Simulation summary

[r²SCAN] MgCu9Sb2 (R-3m): Vzz(Mg) = 0.85 ×10²¹ V/m², asymmetry parameter of the electric field gradient at Mg = 0.00, absolute value of the nuclear quadrupole coupling constant of magnesium = 4.09 MHz, highest Mg NQR frequency = 1.23 MHz, Vzz(Sb) = 3.63 ×10²¹ V/m², asymmetry parameter of the electric field gradient at Sb = 0.00